formula & space group & theory & remark & ΔH$_f$ [eV per atom] \\
\hline
Ti$_2$Pd$_3$Ag & P4mm, no. 99 & r2SCAN & - & -0.5 \\
NaRbS & P4$_2$/mmc, no. 131 & r2SCAN+rVV10 & doubtful: it includes the strain energy of another functional's geometry & -1.1 \\
LaNi$_4$In & F$\bar{4}$3m, no. 216 & PBEsol & - & -0.3 \\
CaBiN & Pmmn & r2SCAN & - & -0.6 \\
Mo$_3$C & Immm, no. 71 & PBEsol & - & 0.0 \\
Cs$_2$ZnGeTe$_4$ & I$\bar{4}$2m, no. 121 & r2SCAN+SOC & - & -0.7 \\
ZrSi$_2$C$_3$ & Pmm2, no. 25 & PBEsol & - & 0.0 \\
TaVSi4 & Cm & WC & doubtful: it includes the strain energy of another functional's geometry & -0.2 \\
CaZr$_2$Pt$_2$ & I4/mmm, no. 139 & HSE06 & - & -0.9 \\
Al$_2$B$_3$P$_4$N & R3m, no. 160 & r2SCAN+SOC & - & -0.1 \\
Pb$_3$ZnSeTe$_3$ & Cm, no. 8 & vdW-DF3-opt2 & doubtful: it includes the strain energy of another functional's geometry & -0.4 \\
Ti$_4$BN$_3$ & Pm$\bar{3}$m, no. 221 & PET-MAD-S 1.6 (machine-learned potential) & - & -1.7 \\
Sn$_2$Si & P3m1, no. 156 & PBEsol & - & 0.1 \\
MgZn3Te2SSe & Amm2 & HSE06 & - & -0.9 \\
Mg$_2$Si$_2$P$_3$Bi & C2, no. 5 & PBEsol+D3 & doubtful: it includes the strain energy of another functional's geometry & -0.3 \\
Au2CdZn & P4/mmm & PBEsol & - & -0.2 \\
In$_2$Ga$_2$NP$_2$As & Pmm2, no. 25 & HSE06 & - & -0.2 \\
CaCuPtSi$_2$ & I$\bar{4}$m2, no. 119 & MS1 & - & -0.6 \\
Co$_2$TiSi$_2$ & I4/mmm, no. 139 & LDA & - & -0.7 \\
ordered Mo$_{0.25}$W$_{0.75}$N & Amm2, no. 38 & mBEEF & doubtful: it includes the strain energy of another functional's geometry & -0.1 \\
TaNbAl & I4mm, no. 107 & HSE06 & doubtful: it includes the strain energy of another functional's geometry & -0.2 \\
AuCuInGaTe$_4$ & I$\bar{4}$, no. 82 & optPBE-vdW & - & -0.2 \\
Ag$_2$ZnSiSTe$_3$ & Cm, no. 8 & HSE06 & - & -0.3 \\
Sn$_6$SiO$_8$ & F$\bar{4}$3m, no. 216 & MS0 & - & -1.6 \\
ordered KSrAs$_{0.5}$P$_{0.5}$ & P$\bar{4}$m2, no. 115 & r2SCAN & - & -0.9 \\
CaRhO$_6$Br & P312, no. 149 & r2SCAN & - & -0.9 \\
La$_2$SbSe & R$\bar{3}$m, no. 166 & HSE06 & doubtful: it includes the strain energy of another functional's geometry & -1.9 \\
KSrSb & P4/nmm & PBEsol & - & -0.7 \\
MoPd$_6$Zn & P4/mmm, no. 123 & AM05 & doubtful: it includes the strain energy of another functional's geometry & -0.2 \\
ordered Cs$_{0.5}$Rb$_{0.5}$Li$_2$As$_{0.5}$P$_{0.5}$ & Pmm2, no. 25 & PET-MAD-S 1.6+D3(BJ) (machine-learned potential) & - & -0.7 \\
In2Ga3P3As2 & R3m & PBEsol & - & -0.3 \\
Ti$_3$VCN & Imm2, no. 44 & MACE-MPA-0 (machine-learned potential) & - & -0.9 \\